- LaThOF5 in P-6m2: r2SCAN total magnetic moment per atom 0.00 μB/atom
- YbMgGe in P-62m: r2SCAN total magnetic moment per atom 0.00 μB/atom
- Sr4FeO5 in Pmmm: r2SCAN+U+rVV10 total magnetic moment per atom 0.00 μB/atom
- BaPd5As3 in Cmcm: r2SCAN total magnetic moment per atom 0.00 μB/atom
- NaSc2O2N in P-3m1: r2SCAN total magnetic moment per atom 0.00 μB/atom
- CaCO3·6H2O in C2/c: r2SCAN+D3 total magnetic moment per atom 0.00 μB/atom
- HfNi3H4 in I-42m: r2SCAN total magnetic moment per atom 0.00 μB/atom
- NiPS in P2_13: PBE total magnetic moment per atom 0.00 μB/atom